[MACE-MPA-0 (machine-learned potential)] orthorhombic Na3Ba2CaP2Sb (Amm2, orthorhombic): polycrystalline transverse sound velocity = 2.431 km s⁻¹, θD from elastic constants = 262.2 K